Q: What does vdW-DF2 give for neutral Se_Mo (site 3 of 4) in monoclinic Mo4Se5Te3 (space group Pm, No. 6) (24-atom supercell)?
A: The computed gap between the highest occupied and lowest unoccupied levels is 0.000 eV.

Task: estimate the DFT-LDA result for neutral Mg_Se (site 2 of 4) in trigonal Mg3Cd3Se4Te2 (space group P3m1, No. 156) (48-atom supercell) (remark: doubtful).
Answer: M_tot per cell 0.202 μ_B and max. atomic spin moment m_s 0.007 μ_B

Task: estimate the r2SCAN meta-GGA result for monoclinic Hf2Ge3SiN8 (space group Cm, No. 8).
Answer: lattice parameter along the a axis 10.28 Å, b lattice parameter 5.955 Å and unit cell dimension c 6.034 Å

Q: What does TASK give for orthorhombic Cs2AuAs (space group Cmcm, No. 63)?
A: The m_e* is 0.45 mₑ.

Task: estimate the HSE12s result for Ti_Hf in tetragonal HfNi2B2 (space group I4/mmm, No. 139) (1 out of 5).
Answer: electronic DOS in a window of about ±0.4 eV centered on the Fermi energy 0.361 states/eV per atom

In the lab, CuNiO2 (phase not stated) shows a band gap of 2.4 eV (sol-gel film, grain size 115 nm).
Q: What does HSE06 hybrid DFT give for CuNiO2 (space group C2/m)?
A: The computed electronic band gap is 0.00 eV.

Q: What does r2SCAN meta-GGA give for S_P in hexagonal CrP (chromium phosphide) (space group P-6m2, No. 187) (with 5.56% sulfur)?
A: The lattice parameter along the a axis is 3.071 Å, the unit cell dimension c is 2.972 Å, the average nearest-neighbor distance at the 6-coordinate dopant site is 2.305 Å and the change in average atomic volume is 0.094 %.

Task: estimate the r2SCAN+SOC result for monoclinic Ba4AgGe(001) (space group C2/c, No. 15) (film 12.3 angstroms in thickness).
Answer: electronic DOS in a window of about ±0.2 eV centered on the Fermi energy 0.967 states/eV per atom